formula; symmetry; method; average volume per atom [Å³/atom]
CrVO₃; Cmcm, orthorhombic; r2SCAN+U; 10